Calculated properties

PBEsol+SOC run on cubic TaCo2In (110) surface [#225], film thickness 4.3 Å finished: net magnetization = 0.03 Bohr magnetons per atom